Calculated properties

r2SCAN+rVV10 run on Ru(0001)-(1×1)-H with H in all fcc hollows, surface Ru atom (bonded to 2 H and 9 Ru, and to N of the adsorbate; 0.1 Å above the adsorbate-free surface's top heavy atom; one of 2 alike) beside intact adsorbed NH2, coverage 0.99 per nm² (remark: at best metastable, as a reacted form is lower; a bond of the surface opens) finished: min. Ru-H bond distance = 1.84 Å, longest Ru-H bond distance = 1.87 Å, Ru-Ru bond length (min) = 2.56 Å, longest Ru–Ru bond length = 2.80 Å, ruthenium–nitrogen bond distance to the adsorbate = 2.09 Å